DFT results

monoclinic sodium azide was studied in r²SCAN, where its shortest interatomic distance involving Na equals 2.437 Å.